DFT results

Compound	Symmetry	Case	Theory	Remark	Result
1T-stannic sulfide	-	(0001) biaxial strain, ε∥ = -2.4%, ε⊥ = 0	PBE+D3(BJ)	-	elastic strain energy 13.94 meV/atom; average in-plane stress (σxx + σyy)/2 (tensile > 0) -4.274 GPa
Ge₂C	P3m1	-	GFN1-xTB (tight binding)	-	volume 16.3 Å3/atom
SnGe2SiO8	Pmmm	+1.5% biaxial strain in the (001) plane	GGA-PBE	-	calculated band gap 0.99 eV
GeBi3SbS7	P3m1	-	rVV10	-	volume 25.5 Å3/atom
SnSi₃	P4̄m2	-	GGA-PBE	-	bulk modulus B0 71 GPa
ZnMgO₂	P3m1	-3% (0001) biaxial strain	DFT-LDA	-	electron effective mass 0.28 m0
Nb₇HfN₈	P2/m	-	GGA-PBE	doubtful: it includes the strain energy of another functional's geometry	ΔEf -1.10 eV atom⁻¹
TlKBr₂	P3̄m1	-	GGA-PBE	-	θD^el 119.9 K
Ta₂ScYO₈	C2	-	MACE-MPA-0 (machine-learned potential)	-	bulk modulus B0 156 GPa
NbHf₅N₆	P3̄m1	+0.5% (0001) biaxial strain	r²SCAN	-	cell length a 3.197 Å; cell parameter along the c axis 15.50 Å; density ρ 12.94 g/cm³; mean nearest-neighbor separation 2.241 Å; shortest N–X distance (X in the first shell) 2.204 Å; maximum distance from N to its first-shell neighbors 2.270 Å
GaCuSSe	-	sheet	PBE+D4	doubtful	work function 5.17 eV
TiTaRu2	P4/mmm	-	r2SCAN+SOC	-	DOS within ~0.2 eV of EF 0.700 states/eV per atom; ⟨vF⟩ 3.494 10⁵ m/s